First-principles data

With HSE06, we obtain for interstitial Se in YCuSe2 [C2/m] (remark: further charges may be stable) a (0/1-) level relative to the valence band maximum of 1.72 eV, a (0/1-) level's depth below the conduction band minimum of 0.25 eV, a (1-/2-) level relative to the valence band maximum of 1.89 eV and a (1-/2-) level's depth below the conduction band minimum of 0.08 eV.